{"formula": "the product complex of the gas-phase ligand exchange W(CH3)6 + AlH3 → WH(CH3)5 + AlH2(CH3)", "case": "singlet", "xc": "PW6B95-D3(BJ)//ωB97X-D3(BJ)", "remark": "not checked against measurements", "enthalpy at 298 K relative to the separated reactants [kJ/mol]": -184.1}
{"formula": "combined attack of HF and H₃O⁺ on an Y(OH)₂(H₂O)-OY(OH)₂(H₂O) cluster representing Y₂O₃ with Y–O bond rupture in aqueous medium", "case": "pathway with the new ligand coordinating to the metal first, 3 additional explicit waters, preformed etchant complex at 1 mol/L", "xc": "PBE0-D3(BJ)/SMD//B3LYP-D4", "remark": "this method missed its lab check; the change with temperature is unreliable; the metal has fewer neighbors than in many solids, so may react far more easily than its film; the metal may hold too few waters; ωB97M-V's barriers on metals are below measured ones; forms with a further bridge, which can be much lower, were left out", "log10 of the Eyring rate per bond in s⁻¹ (80 °C, 1 mol/L of preassociated etchant)": 6.5}
{"formula": "pristine (111) facet of Ag", "case": "ordered monolayer of the alkyne C8H6 (R-C≡CH → RCC* + ½ H2, R = phenyl)", "xc": "rev-vdW-DF2", "remark": "this kind of calculation missed its lab check", "packing density with the lowest energy per molecule (out of 3.47, 3.97 and 4.63) [molecules/nm²]": 4.63}
{"formula": "otherwise clean AlN(10-10)", "case": "reaction OH* + H* → O* + H2(g) (elimination from an adsorbed fragment; the group's H leaves with the other site's H, and its O atom bonds to that site) at two bonded surface atoms (Al-OH and N-H), 1.23 nm² cell", "xc": "HSE06-D3(BJ)//r2SCAN+rVV10", "remark": "not checked against measurements", "reaction energy (to the separated products) [eV]": 4.70, "reaction energy (to the adsorbed products, before desorption) [eV]": 4.38, "desorption energy of the gaseous product [eV]": 0.32}